Calculated properties

reaction Ir(acac)3(g) + 3/4 B2H6(g) → Ir(s) + 3/2 BH2OC(CH3)(CHC(CH3)(O))(g) + 3 C2H4(g) + 3/2 CO2(g), acac: acetylacetonate by r2SCAN+rVV10//rev-vdW-DF2 (remark: this method missed its lab check, putting depositions too far uphill) -> ΔE_el for the reaction 0.01 eV, ΔG_rxn (200 °C, each gas at 1 bar) -3.50 eV, ΔG_rxn (300 °C, each gas at 1 bar) -4.17 eV, ΔG_rxn (400 °C, each gas at 1 bar) -4.84 eV
loss of one H from SiH2OC(CH3)(CHC(CH3)(O))* to form SiHOC(CH3)(CHC(CH3)(O))* and H* on cobalt (0001) by harmonic transition-state theory on r2SCAN+rVV10//rev-vdW-DF2 (remark: the same calculation in rev-vdW-DF2 missed its lab check on barriers; the barrier may be far too high, as the path may not begin at the reactant's lowest pose) -> log10(k_f/s⁻¹) at 400 °C 10.1, log10 of the site-normalized backward rate constant in s⁻¹ at unit coverages, 300 °C 8.0
Ge diffusion along the Σ11 (113)[1-10] symmetric tilt grain boundary in fcc Cu by r²SCAN (remark: this method missed its lab check) -> segregation energy from the energetically most favorable site in bulk copper (negative if exothermic) -0.14 eV
α-Al2O3 (space group R-3c, no. 167), carbon-gallium pair (C(O)–Ga(Al)), charge 0, C1 symmetry, local vibrational mode: the only one by r²SCAN (remark: may lie within the host's longitudinal optical band) -> fractional contribution of the defect's carbon atom to the kinetic energy of the mode 0.75, modal KE fraction (Al neighbour, 1.93 Å from defect C) 0.07, kinetic energy distribution (KED) fraction for one gallium atom 1.89 Å from the defect's carbon 0.03, angle between the c axis and the displacement of the defect C atom 47 °
amorphous indium-gallium oxide (1:1 In:Ga), Ga atom (neighbours O at 1.82, 1.83 and 1.84 Å; H at 1.64 Å; nearest metal In at 2.97 Å; 1.64 Å from the defect) at an O vacancy holding one H (charge -1; as H on metal; the missing O was bonded to 1 In and 3 Ga; nearest metals In at 1.5 Å, Ga at 1.7 Å, Ga at 2.1 Å, Ga at 2.7 Å and Ga at 3.0 Å) by r²SCAN (remark: not checked against measurements; a learned potential made the glass; metals trap two of the electrons, and in HSE06 such forms are almost never as stable as charge +1; includes a lasting rearrangement of the glass; without the cell's charged background, about 0.2 eV higher per unit of positive charge; with the core hole its sign may differ) -> Ga 1s binding energy shift in the initial-state approximation, relative to the Ga mean in the pristine film 0.08 eV, Ga 1s binding energy shift without final-state effects, relative to the same atom in the absence of the defect -0.04 eV
Al(CH3O)I2 on Al-terminated D0₂₃-ZrAl3(110) by r2SCAN+rVV10//rev-vdW-DF2 (remark: the same calculation in rev-vdW-DF2 missed its lab check on binding energies) -> free energy of adsorption with harmonic vibrational contributions at 200 °C and 10 Pa -1.74 eV, free energy of adsorption with harmonic vibrational contributions at 300 °C and 10 Pa -1.45 eV, free energy of adsorption with harmonic vibrational contributions at 400 °C and 10 Pa -1.16 eV
bare monoclinic-phase HfO2 (-111) substrate, N atom (bonded to N and C, and to Hf of the surface) of intact adsorbed benzotriazole, adsorbed at a surface density of 0.76 × 10¹⁴ per cm² by HSE06 ΔSCF on r2SCAN+rVV10 geometries (remark: its lab check passed, but had no case like this; at best metastable, as a reacted form is lower; less sure, as electrons probably drifted into a level that the hole pulls down) -> N 1s core-level binding energy (CLBE, from the surface's pre-adsorption vacuum level, aligned to one measured peak) 406.26 eV
monoclinic ZrO2 (space group P2_1/c, no. 14), silicon-strontium pair (Si(Zr)–Sr(Zr)), charge -1, spin 1/2, about C1 symmetry, nucleus: Sr with 8 O at 2.27 to 3.05 Å, part of the defect, 4.59 Å from the atom with the most spin by PBEsol on HSE06 geometries (remark: this charge is never the stable one) -> ⁸⁷Sr quadrupole coupling e²Qq/h 90.6 MHz, site spin magnetisation (Voronoi-cell integration) 0.008 electrons
a-InGaZnO (In:Ga:Zn = 1:2:1), O atom (bonded to 2 In and 2 Zn; 3.93 Å from the defect) at interstitial H (charge -1; as a hydroxyl; nearest metals Ga at 2.3 Å, Ga at 2.3 Å, Zn at 2.8 Å, Zn at 3.0 Å and In at 3.0 Å) by r²SCAN (remark: such values missed their lab check; a learned potential made the glass; metals trap two of the electrons, and in HSE06 such forms are almost never as stable as charge +1; includes a lasting rearrangement of the glass) -> ¹⁷O QCC (C_Q) 2.44 MHz, EFG asymmetry parameter η 0.50
vitreous HfSiO4, reaction Si-O + H2S → Si-SH + H-O of one molecule with one Si-O bond, one site chosen for a low-lying TS, d(Si–O) = 1.6 Å, ∠Si–O–Si = 130°, 4 O on the attacked Si, 2 Si on the leaving O by PBE0-D3(BJ) on r2SCAN+rVV10 geometries (remark: the same calculation in r2SCAN+rVV10 missed its lab check on reaction energies; a learned potential made the glass; the search is unsure in glasses with a metal; the molecule splits at another bond first; the attacked bond doesn't fully break) -> ΔE_rxn (vs. free molecule + empty glass, negative = favourable) -0.40 eV
amorphous gallium-zinc oxide (1:5 Ga:Zn), Zn atom (bonded to 4 O; 3.92 Å from the defect) at interstitial H (charge +1; as a hydroxyl; nearest metals Zn at 2.3 Å, Zn at 2.3 Å, Zn at 2.5 Å, Zn at 2.6 Å and Zn at 2.6 Å) by HSE06 on r2SCAN geometries (remark: such values missed their lab check; a learned potential made the glass) -> ⁶⁷Zn quadrupole coupling constant (C_Q) 26.6 MHz
one additional Ar atom incorporated in an amorphous Ti35Al15N50 matrix, in one cell, at the most stable site, with nearby atoms Ti 2.57, Ti 2.58, Ti 2.58, N 2.69, Al 2.71, N 2.72, N 2.83, N 2.83, N 2.85, Ti 3.01, Ti 3.06, Ti 3.16 Å away, without zero-point energy by PBEsol on rescaled r2SCAN geometries (remark: not checked against measurements; a most stable site has a host atom moved to another place, and a lower one may have been missed; a learned potential made the glass) -> dissolution energy at the most stable site per atom, from Ar gas 3.01 eV
H-saturated 3C-SiC(001) (2×1) surface, reaction NH2(g) + H* → NH3(g) (abstraction by a radical) at a surface Si atom, in-plane supercell area 1.52 nm² by r2SCAN+rVV10 (remark: not checked against measurements) -> reaction energy from separated reactants to separated products -1.08 eV, energy change from separated reactants to products still adsorbed on the surface -1.21 eV, desorption energy of the gas-phase product 0.12 eV
Si2H6* → 2 SiH3* on Cp-precovered Mo(110) (2.3 Cp/nm²), slab cell with a surface area of 1.75 nm² by rev-vdW-DF2 (remark: this method missed its lab check on clean surfaces' barriers; the path may rise further; only an estimate, as no saddle converged; the top lies below the separated reactants or products) -> reverse activation barrier from the separately adsorbed products 4.18 eV
Al(CH3)3(ads) → Al(CH3)2(ads) + CH3(ads) on the Al-terminated (110) surface of Al3Ti at a CH3CH(CH3)O precoverage of 3.6 nm⁻², slab cell with a surface area of 1.4 nm² by optB88-vdW//rev-vdW-DF2 (remark: the same calculation in rev-vdW-DF2 missed its lab check on clean surfaces' barriers; an adsorbed state may be short-lived; the saddle has no imaginary mode on a rigid slab; the layer rearranges into a higher form than its reference, and a lower one may exist) -> activation energy (E_a) relative to the adsorbed reactant state 0.63 eV
diamond cubic Si, antimony-nitrogen pair (Sb(Si)–N(i)), lowest-energy structure taken separately for each charge by HSE06 -> minimum principal component of the elastic dipole tensor for q = 0 (positive = expansive) 7.5 eV, median of the three elastic dipole tensor eigenvalues for the defect with charge 0 (positive when the crystal tends to expand) 8.1 eV, P_1 in the 0 charge state (elastic dipole principal values ordered P_1 ≥ P_2 ≥ P_3, positive for dilatation of the crystal) 19.0 eV
germanium (space group Fd-3m) with a substitutional vanadium concentration of 1.4×10²¹ atoms/cm³ (3.12 at.%), regularly spaced neutral dopants, constrained to the pristine r2SCAN cell, no SO coupling, CBM assigned to the L point by TASK on r2SCAN geometries (remark: not checked against measurements) -> ΔE_CBM (doped minus undoped, host cores aligned) 0.153 eV, spectral weight retained by the conduction band edge 65 %, fraction of the conduction band edge state on vanadium 6.4 %, CBM exchange splitting ΔE_ex (minority − majority) 0.049 eV
cation-codoped polar orthorhombic ZrO2 containing Ca (3.12% of cation sites) and W (3.12% of cation sites), fully relaxed, single Zr30CaWO64 SQS by r²SCAN (remark: not checked against measurements) -> unit-cell dimension a 5.292 angstrom, b-axis lattice parameter 5.076 angstrom, c-axis length 5.104 angstrom
TaN (space group P-6m2, no. 187), solute Pt atoms, Δμ_i ≤ 0 and vacancy E_f ≥ 0 as the only bounds on the rich limits, no limits from other compounds by PBEsol on r2SCAN geometries (remark: the same calculation in r2SCAN missed its lab check; this route is in doubt) -> Q (V_N mechanism, equilibrium, Ta-rich, from the most stable site) 8.29 eV, activation energy for N-vacancy-mediated diffusion at equilibrium under N-rich conditions, referenced to the most stable site 16.30 eV
WSi2 (space group I4/mmm, no. 139), substitutional bismuth impurity at the silicon site, Δμ_i ≤ 0 and vacancy E_f ≥ 0 as the only bounds on the rich limits, no limits from other compounds by PBEsol on r2SCAN geometries (remark: not checked against measurements; may not be converged with the cell's size) -> Bi impurity formation energy in the W-rich limit, referenced to bulk Bi 3.81 eV, Bi impurity formation energy in the Si-rich limit, referenced to bulk Bi 4.48 eV
reaction Ru(CH3C(CH)CHC(CH2)CH3)* → Ru* + CH3C(CH)CHC(CH2)CH3* on Ru(10-15) precovered with 13.3 O per nm², slab cell with a surface area of 1.35 nm² by harmonic transition-state theory on r2SCAN+rVV10//rev-vdW-DF2 (remark: the same calculation in rev-vdW-DF2 missed its lab check on clean surfaces' barriers; the layer rearranges into a higher form than its reference, and a lower one may exist; the search may have missed a lower arrangement of the layer) -> log10(k_f/s⁻¹) at 200 °C -41.9, log10(k_f/s⁻¹) at 300 °C -32.2, log10(k_f/s⁻¹) at 400 °C -25.5, log10 of the site-normalized backward rate constant in s⁻¹ at unit coverages, 300 °C -26.6
beta-Ga2O3 (space group C2/m), Pb on Ga's site, charge 0, spin 1/2, on the Ga site with 6 O at a mean 2.00 Å, about Cs symmetry, nucleus: Ga with 6 O at 1.92 to 2.08 Å, 6.13 Å from the atom with the most spin, mean of 2 alike by HSE06 (remark: this charge is never the stable one) -> ⁶⁹Ga nuclear quadrupole coupling eQV_zz/h 8.67 MHz, EFG asymmetry parameter η 0.82, site spin magnetisation (Voronoi-cell integration) 0.001 electrons, s-orbital spin population in the atom's PAW sphere 0.001 electrons
cubic Y2O3 (space group Ia-3, no. 206), substitutional iron impurity at the yttrium site, lowest-energy structure taken separately for each charge by HSE06 (remark: not checked against measurements) -> (+/0) level relative to the valence band maximum 0.93 eV, ∂(ε(+1/0) − E_VBM)/∂P 16 meV/GPa, d[E_C − ε(+1/0)]/dP 13 meV/GPa
the gas-phase ligand exchange NbH2F3 + SiH4 → NbH3F2 + SiH3F by CCSD(T)//ωB97X-D3(BJ) (remark: not checked against measurements) -> 298 K reaction enthalpy -8.2 kJ/mol